Q: What does LDA give for polar orthorhombic (Pca21) HfO2 with Ba on 6.25% of the cation sites and compensating vacancies on 3.12% of the O sites ((001) film at 0% biaxial strain, one quasi-random Hf30Ba2O62 cell, uniform polarization reversal with oxygen crossing the cation planes, through Pbcm) (remark: the same calculation in r2SCAN+rVV10 missed its lab check; real films switch at far lower fields)?
A: The intrinsic coercive field from the path's steepest slope (forward) is 18.6 MV/cm and the intrinsic coercive field from the path's steepest slope (backward) is 18.5 MV/cm.

Task: estimate the HSE06 on r2SCAN+rVV10 geometries result for polar orthorhombic (Pca21) Hf₀.₇₅Zr₀.₂₅O₂ with Al on 6.25% of the cation sites and compensating vacancies on 1.56% of the O sites (stress-free, one quasi-random Hf23Zr7Al2O63 cell, uniform polarization reversal with the polar and spacer layers swapping roles) (remark: not checked against measurements).
Answer: switching barrier 43.8 meV per formula unit

Task: estimate the r2SCAN on HSE06 geometries result for a B–Ga defect pair (B(C)–Ga(Si)) in 4H-silicon carbide (P6₃mc) (4H polytype, charge -1, spin 1/2, on the hexagonal site of Si and the quasi-cubic site of C, about Cs symmetry, nucleus: C with 3 Si at 1.85 Å and 1 Ga at 1.98 Å, 3.31 Å from the atom with the most spin) (remark: in a test radical the isotropic part was over 25% off the all-electron value).
Answer: isotropic ¹³C hyperfine coupling a 9.29 MHz and axial ¹³C hyperfine coupling b (A∥ = a + 2b) 4.15 MHz

Task: estimate the HSE06 result for a Mg–vacancy defect pair (Mg(Sc)–Vac(O)) in cubic scandium oxide (Ia3̄) (in its lowest form at each charge) (remark: not checked against measurements).
Answer: relaxation volume (charge -1, Fermi level at the valence band top) -0.5 Å³, relaxation volume (charge -1, Fermi level at the conduction band bottom) -1.8 Å³, slope of the formation energy with tensile biaxial strain in the (001) plane (charge -1, Fermi level at the valence band top, minimum over orientations) 2 meV/%, slope of the formation energy with tensile biaxial strain in the (001) plane (charge -1, Fermi level at the valence band top, maximum over orientations) 16 meV/%, slope of the formation energy with tensile strain under uniaxial stress along [110] (charge -1, Fermi level at the valence band top, minimum over orientations) -5 meV/% and slope of the formation energy with tensile strain under uniaxial stress along [110] (charge -1, Fermi level at the valence band top, maximum over orientations) 13 meV/%

Task: estimate the HSE06 ΔSCF on r2SCAN geometries result for a Zn atom (neighbours O at 1.84, 1.87 and 1.93 Å; nearest metal Zn at 3.01 Å; 2.29 Å from the defect) at an O vacancy (charge +2; the missing O was bonded to 4 Zn; nearest metals Zn at 2.0 Å, Zn at 2.1 Å, Zn at 2.1 Å, Zn at 2.3 Å and Ga at 3.3 Å) in amorphous multicomponent oxide with In, Ga and Zn cations in a mole ratio of 5:1:6 (remark: not checked against measurements; a learned potential made the glass; without the cell's charged background, about 0.2 eV higher per unit of positive charge).
Answer: core-level Zn 2p binding-energy shift (relative to its element's mean in the defect-free film) 1.04 eV

Q: What does r2SCAN-D4//ωB97X-D3(BJ) give for the gas-phase oxidative-addition pathway from IrH(PF₃)₃ + Si₂H₆ to IrH(SiH₃)₂(PF₃)₃ (remark: the same calculation in ωB97M-V missed its lab check on transition metals' reaction enthalpies)?
A: The reaction enthalpy at 298 K is -186.6 kJ/mol.

Q: What does PBEsol give for the band of the antisymmetric C-H stretch of CH2 bonded to C and O (one mode per cell) at the reacting site after the step O-H* + SiMe3(OEt) → O-SiMe2(OEt)* + CH4 on α-cristobalite SiO2(101) with 4.9 single silanols per nm² (1.6 nm² cell) (remark: not checked against measurements; the product may have lower forms)?
A: The infrared intensity (per cell, field normal to the surface) is 0.0 km/mol.

Q: What does optB88-vdW on rev-vdW-DF2 geometries give for an ordered monolayer of the sulfonic acid C6H6O3S (R-SO3H → RSO3* + ½ H2, R = phenyl) on clean Al(111) single-crystal surface (4.84 molecules per nm², 2 per cell) (remark: this kind of calculation missed its lab check; such changes were mostly too negative; noisy by about 0.05 eV; a thicker slab binds a little more weakly)?
A: The change in work function on coating is -1.96 eV.

Task: estimate the r2SCAN on HSE06 geometries result for a Li–Ti defect pair (Li(Al)–Ti(Al)) in wurtzite aluminum nitride (P6₃mc) (charge +1, spin 1, about C1 symmetry, nucleus: N with 3 Al at 1.89 to 1.90 Å and 1 Li at 2.28 Å, 3.45 Å from the atom with the most spin) (remark: the ground state is unsure).
Answer: quadrupole coupling eQVzz/h of ¹⁴N 4.91 MHz and net spin on the atom (in its Voronoi cell) 0.671 electrons

Q: What does optB88-vdW//rev-vdW-DF2 give for the reaction Ir(EtCp)(cod)* + O* → Ir(cyclo[C(CHCH3)CHCHCHCH])(cod)* + OH* on Ir(211) precovered with 7.7 O per nm² (1.82 nm² cell, cod: 1,5-cyclooctadiene) (remark: the same calculation in rev-vdW-DF2 missed its lab check on clean surfaces' barriers; the clean surface was searched harder than the layer; it binds differently on the clean surface; the clean surface's cell may differ in width)?
A: The energy of the transition state less that on the clean surface, both relative to the gas is 1.95 eV.

Task: estimate the HSE06 result for a Mg–vacancy defect pair (Mg(Ti)–Vac(O)) in rutile titanium dioxide (P4₂/mnm) (charge +1, spin 1/2, about C1 symmetry, nucleus: O with 3 Ti at 1.93 to 2.14 Å, 2.58 Å from the atom with the most spin) (remark: this charge is never the stable one).
Answer: isotropic ¹⁷O hyperfine coupling a -11.9 MHz, axial ¹⁷O hyperfine coupling b (A∥ = a + 2b) -10.0 MHz, quadrupole coupling eQVzz/h of ¹⁷O -1.86 MHz, field-gradient asymmetry η 0.81, net spin on the atom (in its Voronoi cell) 0.057 electrons and net s spin on the atom (in its PAW sphere) 0.002 electrons

Q: What does RPBE on r2SCAN geometries give for Ir at the C position (Ir(C)) in ZrC (zirconium carbide) (Fm3̄m) (rich limits set by the pure elements or spontaneous vacancies, ignoring other compounds) (remark: not checked against measurements)?
A: The solution energy (Zr-rich, Ir from bulk Ir) is 3.91 eV and the solution energy (C-rich, Ir from bulk Ir) is 4.79 eV.

Task: estimate the r²SCAN result for wurtzite ZnO with Li on 16.7% of the cation sites and Al on 16.7% of the cation sites (stress-free, one quasi-random Zn32Li8Al8O48 cell, lowest unconstrained path found for polarization reversal in 48 formula units) (remark: not checked against measurements).
Answer: switching barrier 42.9 meV per formula unit

Q: What does B3LYP-D4/C-PCM give for the first intermediate of Si-Si bond rupture in the silicon model cluster Si(SiH₃)₃-SiH₃ by NH₂O⁻ in water (3 further explicit waters, etchant at 1 mol/L, associative path; at this point: adduct)?
A: The Si-Si distance (bond to the leaving group) is 2.346 Å, the Si-O distance (new bond) is 1.934 Å and the angle between the new bond and the bond to the leaving group is 95 degrees.

Q: What does r²SCAN give for an O atom (bonded to 3 In and 1 Zn; 3.51 Å from the defect) at an O vacancy with one H 2.7 Å away (charge -1; as H on metal; the missing O was bonded to 3 In and 1 Zn; the metals nearest to the vacant site are In at 1.5 Å, In at 2.1 Å, Zn at 2.2 Å, In at 2.4 Å and In at 3.7 Å) in amorphous InZnO_x (In/Zn = 2/1) (remark: such values missed their lab check; a learned potential made the glass; it may ionize in a larger cell; metals trap two of the electrons, and in HSE06 such forms are almost never as stable as charge +1)?
A: The quadrupole coupling C_Q of ¹⁷O is -1.29 MHz and the field-gradient asymmetry η is 0.32.

Q: What does PBEsol on HSE06 geometries give for Li on Ga's site next to a vacancy of O in β-Ga2O3 (C2/m) (charge +2, spin 1, on the Ga site with 4 O at a mean 1.84 Å and the O site with 3 Ga at a mean 1.91 Å, about Cs symmetry, nucleus: O with 3 Ga at 1.86 to 2.02 Å, 2.5 Å from the atom with the most spin, mean of 2 alike)?
A: The isotropic ¹⁷O hyperfine coupling a is -13.6 MHz, the axial ¹⁷O hyperfine coupling b (A∥ = a + 2b) is -17.3 MHz, the quadrupole coupling eQVzz/h of ¹⁷O is 1.72 MHz and the net spin on the atom (in its Voronoi cell) is 0.215 electrons.

Task: estimate the LAK on r2SCAN geometries result for an O atom (bonded to 3 In at 2.04 to 2.21 Å) in amorphous InGaO_x (In/Ga = 3/1) (defect-free, quenched sample 5) (remark: such values missed their lab check; a learned potential made the glass; the sign means little, as η is near 1).
Answer: quadrupole coupling C_Q of ¹⁷O -4.08 MHz

Q: What does RPBE//r2SCAN+rVV10 give for the etch step COF2(g) → COF (near the surface, with no covalent bond to it) + F (on 3 Mo) (COF2 breaking its C-F bond) on monolayer MoS₂ with a top-layer S vacancy fraction of 1/16 (1.40 nm² cell) (remark: not checked against measurements)?
A: The activation barrier (from the adsorbed state) is 1.86 eV, the transition-state energy (relative to the separated reactants) is 1.99 eV, the reverse barrier is 0.42 eV and the overall barrier (largest rise from any state to a later one) is 1.99 eV.

Q: What does r2SCAN on HSE06 geometries give for Mg on Hf's site next to Ti on Hf's site in HfZrO4 (Pc) (polar orthorhombic phase, Hf and Zr in alternate (001) planes, charge -1, spin 1/2, about C1 symmetry, nucleus: O with 2 Hf at 2.02 to 2.21 Å and 1 Zr at 2.16 Å, 2.64 Å from the atom with the most spin) (remark: this charge is never the stable one; in a test radical the isotropic part was over 25% off the all-electron value)?
A: The isotropic ¹⁷O hyperfine coupling a is -14.7 MHz and the axial ¹⁷O hyperfine coupling b (A∥ = a + 2b) is -13.1 MHz.

Q: What does HSE06 give for Al on Si's site next to Ti on Hf's site in HfSiO4 (I41/amd) (charge +2, spin 3/2, about C1 symmetry, nucleus: O with 1 Si at 1.66 Å and 1 Hf at 2.11 Å, 3.49 Å from the atom with the most spin)?
A: The isotropic ¹⁷O hyperfine coupling a is -17.5 MHz, the axial ¹⁷O hyperfine coupling b (A∥ = a + 2b) is -33.8 MHz, the quadrupole coupling eQVzz/h of ¹⁷O is -10.3 MHz, the field-gradient asymmetry η is 0.74, the net spin on the atom (in its Voronoi cell) is 0.625 electrons and the net s spin on the atom (in its PAW sphere) is 0.011 electrons.

Task: estimate the r2SCAN + Landauer transport result for Mn substituting for Ru at the Σ9 (221)[1-10] symmetric tilt grain boundary in CsCl-type RuAl (1.25 solute atoms per nm²) (remark: this method missed its lab check on pure metals' clean boundaries; what a magnetic solute adds depends strongly on the functional; may not be converged).
Answer: specific resistance of one spin channel alone (spin up) 2.06 fΩ m² and specific resistance of one spin channel alone (spin down) 2.19 fΩ m²

Task: estimate the r²SCAN result for Sr on La's site next to a vacancy of O in rhombohedral LaAlO3 (R-3c) (charge +1, atom: Al with 5 O at 1.77 to 1.87 Å, 2.1 Å from the defect).
Answer: Bader charge of Al (ground state) 2.48 e and change in the Bader charge of Al (from the perfect crystal) -0.04 e

Task: estimate the rev-vdW-DF2 result for solid Ce(C13H23)3 (C13H23 has SMILES C=C(C=C([CH2-])C(C)(C)C)C(C)(C)C) (molecular crystal, space group P-1, 2 formula units per primitive cell) (remark: this method missed its lab check on differences between like compounds; this functional's sublimation energies depend on the pseudopotentials).
Answer: static sublimation energy (no vibrations) 173.0 kJ/mol, sublimation enthalpy at 298 K (estimated as the static energy minus 2RT) 168.1 kJ/mol, energy to separate the crystal into unrelaxed molecules 177.8 kJ/mol and energy change of a free molecule on relaxing from its shape in the crystal -4.7 kJ/mol

Task: estimate the PBEsol ΔSCF on r2SCAN+rVV10 geometries result for an In atom (bonded to 3 I, and to 3 O of the surface) of intact adsorbed InI3 on hydroxylated α-Al₂O₃(0001) slab carrying 15.3 bridging OH groups per square nanometer of surface (coverage 0.73 per nm²) (remark: its lab check passed, but had no case like this; its calibration, in a metal, may not carry over).
Answer: core-level In 3d5/2 binding energy (from the vacuum level of the adsorbate-free surface, calibrated to one measured line) 449.02 eV